Simulation summary

Sr2CaPd3Sb4 (P-4m2), neutral Pd-on-Sb antisite (site 2 of 3), 30-atom cell, from the pure elements by SOGGA11 (remark: doubtful: it includes the strain energy of another functional's geometry) => energy of formation 0.5 eV
Ni5InTe (P4/mmm), neutral In vacancy, 28-atom cell by PBEsol+DMFT => long-time d-shell moment in the paramagnet (maximum over sites) 0.124 μ_B, instantaneous d-shell moment (maximum over sites) 1.008 μ_B
intermetallic La6GaSn2, (10-10)-cut slab, with a thickness of about 7 Å, orientation given in the ordered crystal's own axes by r²SCAN => density of states within about 0.2 eV of the Fermi energy 1.476 states/eV per atom
(10-10)-oriented intermetallic ThNiAl surface (P-62m, No. 189), t_film = 12.0 Å by MGGAC => work function φ 2.9 eV
HfTiSi (P4/nmm) by r²SCAN+SOC => volume per atom 17 A^3/atom
intermetallic Hf5Sn3 (P63/mcm, No. 193), neutral native Sn interstitial, calculated in a cell of 32 atoms by HSEsol => density of states within about 0.4 eV of the Fermi energy 0.370 states/eV per atom
intermetallic IrPdCuGa (F-43m, No. 216), neutral Ga vacancy defect, calculated in a cell of 32 atoms by HISS => density of states within about 0.4 eV of the Fermi energy 0.358 states/eV per atom
LiVF6 (lithium vanadium fluoride) (C2/m, No. 12), neutral Li vacancy defect, calculated in a cell of 32 atoms by r²SCAN+D3(BJ)-ATM (remark: doubtful) => total magnetization of the cell 0.993 μ_B
intermetallic Ti3PdPt2In3 (P-6, No. 174) by BEEF-vdW => magnetic moment per atom 0.2 μB/atom
intermetallic SrPd2Au4 (I4/mmm, No. 139) by PBEsol => density of states within about 0.2 eV of the Fermi energy 0.368 states/eV per atom, arithmetic mean of the Voigt and Reuss shear moduli 39.31 GPa, isotropic Young's modulus in the Voigt–Reuss–Hill (VRH) scheme 107.0 GPa, elastic stiffness c11 171.7 GPa, elastic stiffness c12 127.4 GPa, elastic stiffness c13 84.80 GPa
NaYP2O7 (sodium yttrium diphosphate) (P21, No. 4), Li dopant on a Na site, 1 out of 4 by MACE-MPA-0 (machine-learned potential) => ΔE_sub 0.0 eV
alpha-Rb2Te (Pnma), (110) surface, 9.4 Å film by HSE12s+SOC => ionization energy 3.3 eV; vs measured: Rb2Te (phase not stated): ionisation energy = 3.7 eV (photoemission threshold)
Cs2AgCl7 (cesium silver chloride) (I4/mmm, No. 139), (010)-oriented surface, t_film = 7.6 Å by HSE06 => conduction band minimum below the vacuum level 5.7 eV
YSi3 (I4/mmm), In substituting for Y (17-fold site), 1 in 8 by r²SCAN+rVV10 => density of states within about 0.4 eV of the Fermi energy 0.330 states/eV per atom
ZrCo6Si6 (zirconium cobalt silicide) (P6/mmm, No. 191), (10-11)-oriented surface, t_film = 11.0 Å by PBEsol => computed bandgap energy 0.0 eV
Ti4MoBi (C2/m), Pb substituting for Bi, 1 in 6 by r²SCAN => density of states within about 0.4 eV of the Fermi energy 0.782 states/eV per atom